Compound & Space group & Case & Functional & Average volume per atom [Å³/atom] \\
\hline
In4BSb5 & R3m & - & HISS & 31.1 \\
As1 B4 P1 Sb2 & Amm2 & +0.75% isotropic strain within the (010) plane & DFT (PBEsol) & 15.3 \\